Cl at the Σ7 (111) twist grain boundary in fcc Cu, substitutional (Cu replaced), solute loading 0.86 atoms per nm² by LAK + Landauer transport (remark: the same calculation in r2SCAN missed its lab check on pure metals' clean boundaries; the solute changed the boundary's structure; may not be converged) -> ΔγGB (specific resistance change from the clean GB) 0.072 fΩ m², specific resistance 0.177 fΩ m², average probability of electron reflection 16.5 %, area-normalised Landauer conductance, G/A 0.9316 ×10¹⁵ S/m²
interstitial oxygen impurity at the (101) twin plane of NiSi (MnP prototype), with 0.99 solute atoms per square nanometre by PBEsol + Landauer transport (remark: the same calculation in r2SCAN missed its lab check on pure metals' clean boundaries; a lower structure may exist; may not be converged) -> ΔγGB (specific resistance change from the clean GB) 0.33 fΩ m², specific resistance 1.93 fΩ m², average probability of electron reflection 55.0 %, area-normalised Landauer conductance, G/A 0.2846 ×10¹⁵ S/m²
W at the Σ3(110) twist GB in bcc Mo, substitutional (Mo replaced), solute loading 1.19 atoms per nm² by PBEsol + Landauer transport (remark: the same calculation in r2SCAN missed its lab check on pure metals' clean boundaries; the solute hardly binds there; the solute's site lies off the boundary plane; may not be converged) -> ΔγGB (specific resistance change from the clean GB) 0 fΩ m², specific resistance 0.741 fΩ m², average probability of electron reflection 47.0 %, area-normalised Landauer conductance, G/A 0.6345 ×10¹⁵ S/m²
substitutional Mo on the Al site at the Σ5(310)[001] symmetric tilt grain boundary of CsCl-type NiAl, with 1.29 solute atoms per square nanometre by r2SCAN + Landauer transport (remark: this method missed its lab check on pure metals' clean boundaries; may not be converged) -> ΔγGB (specific resistance change from the clean GB) 0.253 fΩ m², specific resistance 0.827 fΩ m², average probability of electron reflection 45.3 %, area-normalised Landauer conductance, G/A 0.5472 ×10¹⁵ S/m²
Sc at the (11-21)[1-100] symmetric tilt grain boundary in hcp Ru, substituting for Ru, 1.19 solute atoms per nm² by PBEsol + Landauer transport (remark: the same calculation in r2SCAN missed its lab check on pure metals' clean boundaries; may not be converged) -> ΔγGB (specific resistance change from the clean GB) 0.103 fΩ m², specific resistance 0.500 fΩ m², average probability of electron reflection 43.8 %, area-normalised Landauer conductance, G/A 0.8762 ×10¹⁵ S/m²
Cl substituting for Co at the Σ11 (113)[1-10] symmetric tilt grain boundary in fluorite CoSi2, 2.13 solute atoms per nm² by PBEsol + Landauer transport (remark: the same calculation in r2SCAN missed its lab check on pure metals' clean boundaries; the solute changed the boundary's structure) -> ΔγGB (specific resistance change from the clean GB) 0.97 fΩ m², specific resistance 2.82 fΩ m², average probability of electron reflection 69.5 %, area-normalised Landauer conductance, G/A 0.2465 ×10¹⁵ S/m²
substitutional Co on Al sites at the Σ3 (111)[1-10] STGB in CsCl-structured RuAl, with 1.62 solute atoms per square nanometre by r2SCAN + Landauer transport (remark: this method missed its lab check on pure metals' clean boundaries; what a magnetic solute adds depends strongly on the functional; may not be converged) -> ΔγGB (specific resistance change from the clean GB) 0.35 fΩ m², specific resistance 1.86 fΩ m², average probability of electron reflection 72.1 %, area-normalised Landauer conductance, G/A 0.3881 ×10¹⁵ S/m²
Ti at the Σ5 (210)[001] symmetric tilt grain boundary in fcc Ir, substitutional (Ir replaced), solute loading 1.21 atoms per nm² by LAK + Landauer transport (remark: the same calculation in r2SCAN missed its lab check on pure metals' clean boundaries; may not be converged) -> ΔγGB (specific resistance change from the clean GB) 0.088 fΩ m², specific resistance 0.573 fΩ m², average probability of electron reflection 53.6 %, area-normalised Landauer conductance, G/A 0.9364 ×10¹⁵ S/m²
Ru on the Sc site at the Σ5 (310)[001] symmetric tilt grain boundary of L1_2 Al3Sc, with 1.89 solute atoms per square nanometre by LAK + Landauer transport (remark: the same calculation in r2SCAN missed its lab check on pure metals' clean boundaries; may not be converged) -> ΔγGB (specific resistance change from the clean GB) 0.47 fΩ m², specific resistance 2.28 fΩ m², average probability of electron reflection 56.8 %, area-normalised Landauer conductance, G/A 0.2493 ×10¹⁵ S/m²
phosphorus at a Σ3 (112)[1-10] symmetrical tilt grain boundary in face-centered cubic rhodium, interstitial dopant, areal concentration 5.65×10¹⁸ m⁻² by LAK + Landauer transport (remark: the same calculation in r2SCAN missed its lab check on pure metals' clean boundaries; may not be converged) -> ΔγGB (specific resistance change from the clean GB) 0.141 fΩ m², specific resistance 0.489 fΩ m², average probability of electron reflection 53.3 %, area-normalised Landauer conductance, G/A 1.090 ×10¹⁵ S/m²